{"formula": "Si(111), with one H on each top Si atom", "case": "band of the rock of CH3 bonded to Si (mixed with the antisymmetric Si-C stretch of CH3 bonded to Si; the 2nd highest in wavenumber of 3 such; 2 modes per cell) at the reacting site after the step Si-H* + SiMe3(NMe2) → Si-SiMe3* + HNMe2, 1.2 nm² cell", "xc": "rev-vdW-DF2", "remark": "the product may have lower forms", "intensity-weighted average harmonic wavenumber [cm-1]": 732}
{"formula": "α-cristobalite SiO2(101) with 4.9 single silanols per nm²", "case": "band of the Si-O stretch of O bonded to Hf and Si (mixed with the Hf-O stretch of O bonded to Hf and Si; motion of the slab's own bonds; one mode per cell) at the reacting site after the step O-H* + HfCp(NMe2)3 → O-Hf(C5H5)(NMe2)2* + HNMe2, 1.6 nm² cell", "xc": "PBEsol", "remark": "such values missed their lab check in r2SCAN+rVV10; the product may have lower forms", "harmonic vibrational wavenumber ν̃ [cm-1]": 1018}